1. gas-phase bond fission of VO(OH) yielding V(OH) + O: r²SCAN-D4//ωB97X-D3(BJ) (remark: not checked against measurements) D_0 6.42 eV
2. the gas-phase dissociation C4F10 → n-C3F7 + CF3, parent molecule: decafluorobutane: PBE0-D3(BJ)//ωB97X-D3(BJ) (remark: not checked against measurements) D_0 3.58 eV
3. gas-phase dissociation HfCl4(OMe2) → HfCl3(OMe2) + Cl: ωB97M-V//ωB97X-D3(BJ) (remark: not checked against measurements) D_0 5.13 eV
4. gas-phase dissociation TiCl2(OEt) → TiCl(OEt) + Cl: PBE0-D3(BJ)//ωB97X-D3(BJ) (remark: not checked against measurements) D_0 4.71 eV
5. gas-phase bond fission of ZrO(OH) yielding Zr(OH) + O: PBE0-D3(BJ)//ωB97X-D3(BJ) (remark: not checked against measurements) D_0 7.73 eV
6. CF₃CH=CF₂(g) dissociating to CF₃CCF₂(g) and H(g), parent molecule: 1,1,3,3,3-pentafluoropropene: CCSD(T)//ωB97X-D3(BJ) (remark: not checked against measurements) D_0 5.07 eV
7. the gas-phase dissociation Rh(NH2)2 → Rh(NH2) + NH2: ωB97M-V//ωB97X-D3(BJ) (remark: not checked against measurements) D_0 2.76 eV
8. gas-phase bond fission of AcOH yielding CH₂C(O)OH + H, parent molecule: acetic acid: B2GP-PLYP-D3(BJ)//ωB97X-D3(BJ) (remark: not checked against measurements) D_0 4.11 eV
9. gas-phase bond fission of ZrF(OH)₃ yielding Zr(OH)₃ + F: PBE0-D3(BJ)//ωB97X-D3(BJ) (remark: not checked against measurements) D_0 6.54 eV
10. gas-phase bond fission of AlH₂(CF₃) yielding AlH(CF₃) + H: r²SCAN-D4//ωB97X-D3(BJ) (remark: not checked against measurements) D_0 3.40 eV
11. the gas-phase dissociation SnClI → SnCl + I: PBE0-D3(BJ)//ωB97X-D3(BJ) (remark: not checked against measurements) D_0 2.76 eV
12. Ga–S bond in gas-phase GaS: B2GP-PLYP-D3(BJ)//ωB97X-D3(BJ) (remark: not checked against measurements) D_0 3.57 eV